tetragonal Zn2GaPN4 in I-4, native N interstitial; r2SCAN with HSE06 band edges; unpaired-electron count n_unp at a net charge of +2 1; unpaired-electron count n_unp at a net charge of +1 2; unpaired-electron count n_unp at a net charge of 0 1; unpaired-electron count n_unp at a net charge of -1 0.00
monoclinic CoAs2, Se at the As position, 4e site, x = 0.35, y = 0.63, z = 0.13, in the growth limit that most favours the defect; r2SCAN with HSE06 band edges; defect formation enthalpy with the Fermi energy at midgap 0.03 eV